formula  symmetry  method  result
CaRhCu  Imma  r2SCAN  4d-projected electron count per Rh site in the occupied bands 8.8; rhodium 4d band centre (filled states only, Fermi level at zero) -2.12 eV; 3d-projected electron count per Cu site in the occupied bands 9.8; copper 3d band centre (filled states only, Fermi level at zero) -3.04 eV
Rb4HBr2Cl  P2/m  r2SCAN+rVV10  3p-projected electron count per Cl site in the occupied bands 5.8; band center ε_3p − E_VBM of occupied Cl states -2.57 eV
Rb2Re3S6  C2/c  r2SCAN  4p-projected electron count per Rb site in the occupied bands 6.0; band center ε_4p − E_VBM of occupied Rb states -11.18 eV; 5d-projected electron count per Re site in the occupied bands 5.5; band center ε_5d − E_VBM of occupied Re states -3.43 eV; 3p-projected electron count per S site in the occupied bands 4.6; band center ε_3p − E_VBM of occupied S states -3.28 eV
K3MnRe2O9  P-3m1  r2SCAN+U  2p-projected electron count per O site in the occupied bands 4.9; oxygen 2p band centre (filled states only, Fermi level at zero) -4.51 eV
Mg3Rh4Ga  R-3m  r2SCAN  4d-projected electron count per Rh site in the occupied bands 8.7; rhodium 4d band centre (filled states only, Fermi level at zero) -1.95 eV; 4s-projected electron count per Ga site in the occupied bands 1.2; gallium 4s band centre (filled states only, Fermi level at zero) -6.89 eV; 4p-projected electron count per Ga site in the occupied bands 2.4; gallium 4p band centre (filled states only, Fermi level at zero) -3.39 eV
NaNiInCl6  P-31c  r2SCAN+U  3d-projected electron count per Ni site in the occupied bands 8.3; band center ε_3d − E_VBM of occupied Ni states -2.75 eV; 5s-projected electron count per In site in the occupied bands 0.8; band center ε_5s − E_VBM of occupied In states -6.09 eV; 5p-projected electron count per In site in the occupied bands 1.4; 3p-projected electron count per Cl site in the occupied bands 5.5
Mg6Ga5Ge  Cmmm  r2SCAN  4p-projected electron count per Ge site in the occupied bands 3.4; germanium 4p band centre (filled states only, Fermi level at zero) -3.12 eV
EuZnSb2  P4/nmm  r2SCAN+rVV10  5d-projected electron count per Eu site in the occupied bands 1.9; 4f-projected electron count per Eu site in the occupied bands 6.9; europium 4f band centre (filled states only, Fermi level at zero) -0.30 eV; 3d-projected electron count per Zn site in the occupied bands 10; zinc 3d band centre (filled states only, Fermi level at zero) -8.07 eV; 5s-projected electron count per Sb site in the occupied bands 1.6
AgCuF3  Pbam  r2SCAN+U  4d-projected electron count per Ag site in the occupied bands 10; band center ε_4d − E_VBM of occupied Ag states -0.94 eV; 3d-projected electron count per Cu site in the occupied bands 9.1; band center ε_3d − E_VBM of occupied Cu states -3.78 eV; 2p-projected electron count per F site in the occupied bands 5.7; band center ε_2p − E_VBM of occupied F states -4.11 eV
C14H10O5  C2/c  r2SCAN+rVV10  2p-projected electron count per C site in the occupied bands 2.7; band center ε_2p − E_VBM of occupied C states -4.95 eV; 1s-projected electron count per H site in the occupied bands 0.6; band center ε_1s − E_VBM of occupied H states -6.03 eV; 2p-projected electron count per O site in the occupied bands 4.6; band center ε_2p − E_VBM of occupied O states -4.36 eV
Bi5Sb3  Cm  r2SCAN+rVV10  5p-projected electron count per Sb site in the occupied bands 3.3; antimony 5p band centre (filled states only, Fermi level at zero) -2.71 eV
Rb3AsO3  P2_13  r2SCAN  2p-projected electron count per O site in the occupied bands 5.2; band center ε_2p − E_VBM of occupied O states -2.10 eV